{"formula": "Gd2GeO8W", "sg": "I-4, #82", "xc": "DFT-r2SCAN", "Gd 5d orbital occupancy per atom": 1.1, "occupied Gd 5d band center relative to the valence band maximum [eV]": -3.01, "Gd 4f orbital occupancy per atom": 7.1, "occupied Gd 4f band center relative to the valence band maximum [eV]": -2.21, "Ge 4s orbital occupancy per atom": 0.6, "occupied Ge 4s band center relative to the valence band maximum [eV]": -6.23}
{"formula": "Ga2Pt5", "sg": "Pnma, #62", "xc": "DFT-r2SCAN", "Pt 5d orbital occupancy per atom": 9.0, "platinum 5d band centre (filled states only, Fermi level at zero) [eV]": -3.38, "Ga 4s orbital occupancy per atom": 1.2, "gallium 4s band centre (filled states only, Fermi level at zero) [eV]": -7.63, "Ga 4p orbital occupancy per atom": 2.2, "gallium 4p band centre (filled states only, Fermi level at zero) [eV]": -4.91}
{"formula": "Sr2In", "sg": "Pnma", "xc": "DFT-r2SCAN", "In 5s orbital occupancy per atom": 1.7, "indium 5s band centre (filled states only, Fermi level at zero) [eV]": -5.00, "In 5p orbital occupancy per atom": 3.5, "indium 5p band centre (filled states only, Fermi level at zero) [eV]": -0.79}
{"formula": "LaNi3Si2", "sg": "P63/mmc, #194", "xc": "DFT-r2SCAN", "La 5d orbital occupancy per atom": 2.3, "lanthanum 5d band centre (filled states only, Fermi level at zero) [eV]": -2.30, "La 4f orbital occupancy per atom": 0.2, "lanthanum 4f band centre (filled states only, Fermi level at zero) [eV]": -1.75, "Ni 3d orbital occupancy per atom": 8.9, "nickel 3d band centre (filled states only, Fermi level at zero) [eV]": -2.17}